formula & case & method & remark & result \\
\hline
the reaction CHCCHCHCCH2C* → CCH2CCHCHCC* + H* on Ir(100) & - & harmonic transition-state theory on RPBE//rev-vdW-DF2 & - & log10(k$_f$/s⁻¹) at 200 °C 3.4; log10(k$_f$/s⁻¹) at 300 °C 5.1; log10(k$_f$/s⁻¹) at 400 °C 6.4; log10(k$_{rev}$/s⁻¹) at 300 °C, per site at unit coverages 6.9 \\
the reaction Al(CH3)3* → Al(CH3)2* + CH3* on Mo(321) precovered with 5.4 Al per nm² & 1.11 nm² cell & harmonic transition-state theory on rev-vdW-DF2 & this method missed its lab check on clean surfaces' barriers; an adsorbed state may be short-lived; it may split as it lands; the barrier may be too low, as DFT didn't follow the whole path; may be too fast, as any rise to the separated fragments isn't counted & log10(k$_f$/s⁻¹) at 200 °C 12.4; log10(k$_f$/s⁻¹) at 300 °C 12.5; log10(k$_f$/s⁻¹) at 400 °C 12.5 \\
reaction Ru(Me-amd)2(CO)2* → Ru(CH3NC(CH3)NCH2)(Me-amd)(CO)2* + H* on Ru(0001) precovered with 12.6 Si per nm² & 1.59 nm² cell, Me-amd: N,N'-dimethylacetamidinate & harmonic transition-state theory on r2SCAN+rVV10//rev-vdW-DF2 & the same calculation in rev-vdW-DF2 missed its lab check on clean surfaces' barriers; the surface itself rearranges; an adsorbed state may be short-lived; the layer has a lower arrangement that the search missed; the search may have missed a lower arrangement of the layer & log10(k$_f$/s⁻¹) at 200 °C 7.8; log10(k$_f$/s⁻¹) at 300 °C 8.5; log10(k$_f$/s⁻¹) at 400 °C 9.0 \\
reaction Rh(MeCp)(chd)* → Rh(cyclo[C(CH2)CHCHCHCH])(chd)* + H* on Rh(111) precovered with 7.6 O per nm² & 1.57 nm² cell, chd: 1,3-cyclohexadiene & harmonic transition-state theory on r2SCAN+rVV10//rev-vdW-DF2 & the same calculation in rev-vdW-DF2 missed its lab check on clean surfaces' barriers; includes a transfer of charge that depends on the cell, and is probably overstated; the layer has a lower arrangement that the search missed; the barrier may be too high, as the path starts above the reactants' lowest state; the layer rearranges into a higher form than its reference, and a lower one may exist; the search may have missed a lower arrangement of the layer; the slab's lower magnetic state isn't used; may be too fast, as any rise to the separated fragments isn't counted & log10(k$_f$/s⁻¹) at 200 °C 8.4; log10(k$_f$/s⁻¹) at 300 °C 9.0; log10(k$_f$/s⁻¹) at 400 °C 9.5 \\